crystal, space group, system, functional, shortest distance between the two Co atoms [Å]
tetragonal Ga7CoN8, P4/mmm, widely separated impurity pair, r2SCAN meta-GGA, 4.213